Computed values

crystal; system; theory; remark; reactive adsorption energy from the gas (negative if exothermic) [eV]
F2 adsorbed on OH-terminated amorphous SiO2 (4.1 OH nm⁻²); coverage 0.69 per nm², reacted: split into F (on Si) and OHF (with OH from the surface, unbound), 1 F-F bond opened; RPBE-D3//r²SCAN+rVV10; "the same calculation in r2SCAN+rVV10 missed its lab check; one small patch, and a learned potential made the glass; the surface is metastable, as it has a lower form; other products may be lower"; -1.87
InMe3 adsorbed on bare Si(100), with buckled dimers (p(2×2)); coverage 0.85 per nm², reacted: split into InCH3 (on Si) and 2 × CH3 (on Si), 2 In-C bonds opened; RPBE-D3//r²SCAN+rVV10; "the same calculation in r2SCAN+rVV10 missed its lab check; other products may be lower"; -4.35
SF4 adsorbed on OH-terminated amorphous Al2O3 (7.2 OH nm⁻²); coverage 0.90 per nm², reacted: split into SOF2 (with O from the surface, unbound), HF (with H from the surface, unbound) and F (on Al), 2 S-F bonds opened; r²SCAN+rVV10; "not checked against measurements; one small patch, and a learned potential made the glass; the surface is metastable, as it has a lower form; other products may be lower"; -2.91